| Crystal | Case | Functional | Remark | Gibbs energy barrier at 25 °C (largest rise from the reactants or any minimum reached first) [kJ/mol] | Log10 of the Eyring rate per bond in s⁻¹ (25 °C, 1 mol/L of etchant) |
|---|---|---|---|---|---|
| reaction of HF with In(OH)F(H2O)–NHIn(OH)2(H2O) (model compound for InN) that cleaves the In–N linkage in aqueous solution | explicit solvation by 3 further H2O, 1 mol dm⁻³ etchant, mechanism in which the metal first coordinates the new ligand | ωB97M-V/SMD//B3LYP-D4 | this method missed its lab check; the metal has fewer neighbors than in many solids, so may react far more easily than its film; the metal may hold too few waters; ωB97M-V's barriers on metals are below measured ones; forms with a further bridge, which can be much lower, were left out | 68.4 | 0.8 |